A Cl atom (in Cl2H2NSi; bonded to Si; one of 2 alike) of the adsorbed product of the step O-SiCl3* + NH3 → O-SiCl2(NH2)* + HCl (earlier: SiCl4 binds at O-H and loses Cl as HCl) on α-cristobalite SiO₂ (101) with silanol number αOH = 4.9 nm⁻² (single silanols) (adsorbed at a surface density of 0.61 × 10¹⁴ per cm²) was studied in PBEsol ΔSCF on r2SCAN+rVV10 geometries (remark: its lab check passed, but had no case like this; the product may have lower forms), where its Cl 2p3/2 XPS binding energy referred to the vacuum level of the surface before adsorption and calibrated to a single measured peak equals 205.80 eV.
A Cl atom (bonded to 3 Ru of the surface) of reacted AlMeCl2 (split into CH3AlCl (on Ru) and Cl (on Ru)) on pristine ruthenium (0001) substrate (adsorbed at a surface density of 0.99 × 10¹⁴ per cm²) was studied in r2SCAN ΔSCF on r2SCAN+rVV10 geometries (remark: its lab check passed, but had no case like this; other products may be lower), where its Cl 2p3/2 BE (vs. EF, one-point calibration to experiment) equals 198.83 eV.